Simulation summary

Q: What does r²SCAN give for an O atom (bonded to 1 Ga and 2 Zn at 1.84 to 1.97 Å) in low-density a-InGaZnO₄ model with ρ = 5.53 g·cm⁻³ (quenched structure 8, no defects) (remark: such values missed their lab check; a learned potential made the glass)?
A: The ¹⁷O quadrupole coupling C_Q (eQV_zz/h) is 5.44 MHz and the EFG asymmetry parameter η is 0.60.